Simulation summary

* ZrTi3NbN5 (space group R3m, No. 160): r2SCAN+D3(BJ)-ATM average DOS within approximately ±0.4 eV of the Fermi level 0.404 states/eV per atom
* MgYSn2 (space group P4/mmm, No. 123), Ca_Mg, 1 in 8: HISS average DOS within approximately ±0.4 eV of the Fermi level 0.406 states/eV per atom
* Zn25Cd2 (space group Cm, No. 8), far pair: DFT-PBEsol average DOS within approximately ±0.4 eV of the Fermi level 0.209 states/eV per atom, defect–defect interaction energy (negative if attractive) 0.014 eV
* Pt2Al3 (space group P-3m1, No. 164), As_Pt, 1 in 18: hybrid DFT (HSE06) average DOS within approximately ±0.4 eV of the Fermi level 0.192 states/eV per atom
* B20 NiSi (space group P213), Pd substituting for Si, 1 in 16: DFT (LDA) average DOS within approximately ±0.4 eV of the Fermi level 0.334 states/eV per atom
* V5Tl (space group Cmmm, No. 65): hybrid DFT (HSE06) average DOS within approximately ±0.4 eV of the Fermi level 0.520 states/eV per atom
* Sc3ZrGa12 (space group P4/mmm, No. 123), neutral V_Sc (site 1 of 2), 32-atom cell: r2SCAN+rVV10 average DOS within approximately ±0.4 eV of the Fermi level 0.365 states/eV per atom
* MgSc4Cu5 (space group P4/mmm, No. 123): DFT-PBEsol average DOS within approximately ±0.4 eV of the Fermi level 0.733 states/eV per atom
* ordered In1.5Ga1.5N2As (space group P3m1, No. 156), Co_Ga (site 2 of 3), 1 in 9: DFT-PBEsol average DOS within approximately ±0.4 eV of the Fermi level 0.214 states/eV per atom, spin polarization ratio near the Fermi energy -29.10 %, total spin magnetic moment of the cell 2.886 μ_B, largest on-site spin moment 2.230 μ_B
* Sc2Se (space group P6_3/mmc, No. 194), Cl_Se, 1 in 8: MS0 average DOS within approximately ±0.4 eV of the Fermi level 1.215 states/eV per atom
* LaY3As4 (space group Cmmm, No. 65), neutral La_i, 32-atom cell: N12 average DOS within approximately ±0.4 eV of the Fermi level 0.259 states/eV per atom
* Pu5Os3 (space group C2/c, No. 15), Hf_Pu (6-fold site), 1 in 20: DFT-PBEsol average DOS within approximately ±0.4 eV of the Fermi level 2.745 states/eV per atom, spin polarization ratio near the Fermi energy 75.40 %, total spin magnetic moment of the cell 91.24 μ_B, largest on-site spin moment 4.563 μ_B
* CoNi3Cu2Al6 (space group Amm2, No. 38), neutral V_Ni (site 3 of 3), 24-atom cell: TM average DOS within approximately ±0.4 eV of the Fermi level 0.410 states/eV per atom
* Hf6TiMoC6N2 (space group Imm2, No. 44): DFT-PBEsol average DOS within approximately ±0.4 eV of the Fermi level 0.297 states/eV per atom, excess enthalpy over a mechanical mixture of Amm2 Hf3MoC3N and Amm2 Hf3TiC3N -0.687 meV per atom
* Ti2Ru3Ir3Al4 (space group Imm2, No. 44), neutral V_Ru (site 2 of 3), 24-atom cell: DFT (r2SCAN) average DOS within approximately ±0.4 eV of the Fermi level 0.225 states/eV per atom
* Sc3Zn2In (space group P4/mmm, No. 123), Ti_Sc (8-fold site), 1 in 12: hybrid DFT (HSE06) average DOS within approximately ±0.4 eV of the Fermi level 0.405 states/eV per atom, spin polarization ratio near the Fermi energy 8.11 %, largest on-site spin moment 1.331 μ_B
* InAl5N3P3 (space group P3m1, No. 156), C_N (site 1 of 3), 1 in 12: hybrid DFT (HSE06) average DOS within approximately ±0.4 eV of the Fermi level 0.036 states/eV per atom
* Mg3RhPd2Ga3 (space group P-62m, No. 189), Sn_Mg, 1 in 9: AM05 average DOS within approximately ±0.4 eV of the Fermi level 0.389 states/eV per atom
* ZrNi8Zn3 (space group P3m1, No. 156), Al_Zn (next to 12 Ni, 1 Zn and 3 Zr), 1 in 9: N12 average DOS within approximately ±0.4 eV of the Fermi level 0.949 states/eV per atom
* Ca3Cu4Si2 (space group C2/m, No. 12), neutral Si_Cu (next to 2 Cu and 1 Si), 27-atom cell: HISS average DOS within approximately ±0.4 eV of the Fermi level 0.292 states/eV per atom
* Y2AuZn (space group Fm-3m, No. 225), neutral Zn_Au, 32-atom cell: DFT (r2SCAN) average DOS within approximately ±0.4 eV of the Fermi level 0.631 states/eV per atom
* TiCu8 (space group I4/mmm, No. 139), Ag_Cu (next to 10 Cu and 2 Ti), 1 in 24: DFT (r2SCAN) average DOS within approximately ±0.4 eV of the Fermi level 0.618 states/eV per atom
* KLi6IrO6 (space group R-3m, No. 166): PBEsol+SOC average DOS within approximately ±0.4 eV of the Fermi level 0.314 states/eV per atom, largest on-site spin moment 0.423 μ_B, maximum on-site orbital magnetic moment (absolute value) 0.160 μ_B
* TiAl7 (space group C2/m, No. 12): HSEsol average DOS within approximately ±0.4 eV of the Fermi level 0.401 states/eV per atom